tetragonal AlMn2Pd9 (P4/mmm) was studied in DFT (r2SCAN), where its net magnetic moment equals 0.00 μB/atom. monoclinic Ga3InLa3 (C2/m) was studied in DFT (r2SCAN), where its net magnetic moment equals 0.18 μB/atom. Nb2O2F3 (C2/c) was studied in DFT (r2SCAN), where its net magnetic moment equals 0.00 μB/atom. trigonal BiMn2O6 (P-31m) was studied in r2SCAN+U, where its net magnetic moment equals 0.00 μB/atom.